Simulation summary

[PBEsol on HSE06 geometries] SiO2 on the polar faces of 4H-SiC, interstitial C (charge +1; spin moment 1 μB; 4.3 Å into the 4H-SiC from the interface at the Si face (0001) of 4H-SiC; nearest its centre are C at 0.0 Å, C at 1.3 Å and Si at 1.8 Å) in a stack (remark: atoms' shifts narrowly missed their lab check; one small model of the interface): initial-state C 1s binding-energy shift caused by the defect (one atom 1.3 Å from the defect's centre) = 1.59 eV, initial-state Si 2p binding-energy shift caused by the defect (one atom 1.8 Å from the defect's centre) = 0.18 eV, initial-state Si 2p binding-energy shift caused by the defect (one atom 1.9 Å from the defect's centre) = 0.88 eV, initial-state Si 2p binding-energy shift caused by the defect (mean over 2 atoms 2.6 Å from the defect's centre) = 0.51 eV, initial-state C 1s binding-energy shift caused by the defect (one atom 2.7 Å from the defect's centre) = 0.14 eV, initial-state C 1s binding-energy shift caused by the defect (mean over 2 atoms 2.8 Å from the defect's centre) = 0.55 eV